Crystal  Symmetry  System  Functional  Result  experimental value
triclinic AlMn3NaO8  P-1  -  DFT-HSE06  energy of formation -2.00 eV per atom  -
trigonal BiIn2Au  P-3m1  -  r2SCAN+rVV10  density 10.07 g/cm³; cohesive energy 3.10 eV/atom; states at Fermi level 0.361 per eV per atom  -
HfSi6  Pmma  -  DFT-r2SCAN  net moment 0.00 μB per atom  -
orthorhombic PdBa2O3  Immm  -  DFT-HSE06  theoretical least direct gap 2.12 eV  -
rhombohedral calcium magnesium oxide  R-3m  -  r2SCAN+rVV10  energy of formation -3.06 eV per atom  -
chalcopyrite copper iron sulfide  -  -  DFT-r2SCAN  largest atomic moment 3.36 μB; magnetisation 0.00 T; lead of parallel spins over the best other order -392 meV per magnetic atom  ordered moment = 3.8 μB (chalcopyrite, for Fe)
cubic Ir3Ru  Pm-3m  -  DFT-r2SCAN  density 20.08 g/cm³; energy above competing phases 3 meV/atom; cohesive energy 6.96 eV/atom; states at Fermi level 0.83 per eV per atom  -
hexagonal Ru2B3  P63/mmc  (10-12) surface  DFT-r2SCAN  work function 4.87 eV  -
monoclinic RuBiLaO5  C2/m  -  r2SCAN+rVV10  theoretical least direct gap 0.66 eV  -
triclinic CoSr2TeSe5  P1  -  DFT-r2SCAN  volume 28.0 Å³ per atom  -
orthorhombic BiSc2Te  Pbcm  (011) surface  DFT-r2SCAN  surface energy 0.79 J/m²  -
orthorhombic HfLa2O4  Pnma  -  DFT-r2SCAN  density 6.63 g/cm³; energy above competing phases 113 meV/atom; cohesive energy 7.03 eV/atom  -
cubic TaZr3N4  Pm-3m  -  DFT-r2SCAN  bulk modulus 284 GPa  -
orthorhombic Al3NTe3  C2221  -  r2SCAN+rVV10  energy of formation -0.69 eV per atom  -
CoBr2  Pna21  (100) surface  r2SCAN+rVV10  surface energy 0.35 J/m²  -
2H-barium manganite  P63/mmc  -  r2SCAN+U  density 5.83 g/cm³; energy above competing phases -25 meV/atom  BaMnO3 (β, hexagonal, P63/mmc): density = 6.07 g/cm³ (pycnometry)